[r2SCAN+rVV10] FePd2O6 (P-31m): distance to the next valence band of its spin = 0.57 eV
[r2SCAN meta-GGA] AlTiY2N (P4/mmm, #123): volume = 19.4 Å³/atom
[r2SCAN meta-GGA] Mo2NbGe6 (C222, #21): volume = 15.4 Å³/atom
[r2SCAN meta-GGA] Ni6MoTi (Pmm2, #25): states at the Fermi level per eV per atom of its element (Ti 3d) = 0.52, states at the Fermi level per eV per atom of its element (Mo 4d) = 1.15, states at the Fermi level per eV per atom of its element (Ni 3d) = 0.61